compound & space group & system & theory & energy of formation [eV/atom] \\
\hline
orthorhombic Ba3NbBi3O & Pnma & - & r2SCANh & -1.4 \\
tetragonal FeCoPt2 & I4/mmm & - & DFT-r2SCAN & -0.3 \\
orthorhombic CaAgCu2Co2Ge2O12 & Pnnn & - & DFT-r2SCAN & -1.4 \\
orthorhombic Cd2TeSe & Pmc2_1 & - & r2SCAN+rVV10 & -0.6 \\
triclinic Sr3PtN2S2 & P-1 & - & DFT-r2SCAN & -1.3 \\
Sc3VFe5 & R-3m & - & DFT-r2SCAN & -0.1 \\
trigonal PtSi3 & P-3m1 & - & DFT-r2SCAN & -0.3 \\
hexagonal NaZnBi & P6_3mc & - & r2SCAN+rVV10 & -0.3 \\
Ag4PtSe3 & P-1 & - & r2SCAN+rVV10 & -0.1 \\
AgSbO3 & Pn-3 & - & r2SCANh & -1.1 \\
tetragonal ZrMn2Fe6 & I4_1/amd & - & DFT-r2SCAN & 0.0 \\
Hf6AlP2 & P-6 & - & r2SCAN+rVV10 & -0.9 \\
tetragonal Ti2MnFeRuCu & P4mm & - & DFT-r2SCAN & -0.3 \\
trigonal Fe2IrO6 & P-31m & - & r2SCAN+U & -1.2 \\
tetragonal Co4Ga3 & I4/mmm & - & DFT-r2SCAN & -0.1 \\
orthorhombic AuSbF2 & Cmcm & - & DFT-r2SCAN & -1.5 \\
monoclinic GeRuSiO6 & P2_1 & - & DFT-r2SCAN & -1.9 \\
tetragonal RuWO4 & P-42_1m & - & r2SCAN+U & -1.7 \\
Zr2Ta2C3 & R-3m & no spin & DFT-r2SCAN & -0.9 \\
triclinic Co2Sn13 & P-1 & - & DFT-r2SCAN & 0.1 \\
orthorhombic Zr4TaWTc4C5 & Pmmn & - & DFT-r2SCAN & -0.6 \\
monoclinic Sr2AlS3 & Pc & - & DFT-r2SCAN & -2.0 \\
CuIrO2 & Cm & - & DFT-r2SCAN & -0.7 \\
Sb3Te5 & P21/m & - & r2SCAN+rVV10 & -0.1 \\